First-principles data

With r2SCAN, we obtain for diffusion of interstitial Ge in NbSi₂ in P6₂22 a local magnetic moment on Ge in the most stable configuration of 0 μ_B, a defect relaxation volume in the ground state of 19.8 Å³, a closest Ge-Si contact in the lowest-energy structure of 2.48 Å and a closest Ge-Nb contact in the lowest-energy structure of 2.61 Å.